Calculations on orthorhombic Cr2LiO4 in No. 74 with r2SCAN yield a calculated density of 4.33 g/cm3, a formation energy with respect to competing phases of 96 meV/atom and a cohesive energy of the solid of 5.09 eV per atom.
Calculations on hexagonal Mg2LuTlO5 in No. 194 with HSE06 yield a calculated energy band gap of 2.25 eV.
With r2SCAN, we obtain for cubic IrCoMnGe in No. 216 a magnetic moment per atom of 1.25 μB/atom.
Calculations on monoclinic ordered In0.75Ga0.25S in No. 11 with r2SCAN yield an E_form of -0.70 eV per atom.
With r²SCAN+rVV10, we obtain for orthorhombic PdCsF5 in No. 71 (non-spin-polarized) a V/N of 18.2 Å³/atom.
Calculations on monoclinic Ni8O9 in No. 8 with r²SCAN+U yield a calculated density of 6.36 g/cm3 and a DOS at the Fermi level of 0.23 per eV per atom.
With r2SCAN, we obtain for CePtSi in P-6m2 (remark: the magnetic order is undecided) a max. atomic moment of 0.72 μB, a saturation magnetisation μ_0M_s of 0.14 T, an abs((N_↑ − N_↓)/(N_↑ + N_↓)) at EF of 62 % and an energy change from FM to the most stable non-FM ordering of 3 meV per magnetic atom.
With r²SCAN+U, we obtain for orthorhombic CrAlNiO4 in No. 74 an incompressibility of 221 GPa.
Calculations on trigonal Ti6N in No. 163 with r2SCAN yield a magnetic moment per atom of 0.00 μB/atom.
With r2SCAN, we obtain for triclinic lithium oxalate (Li2C2O4) in No. 1 a magnetic moment per atom of 0.00 μB/atom.
With r2SCAN, we obtain for NaCu2Mo2Cl9 in P-6 a magnetic moment per atom of 0.29 μB/atom.
With HSE06, we obtain for rhombohedral TaMg2LuO6 in No. 146 an E_form of -3.10 eV per atom.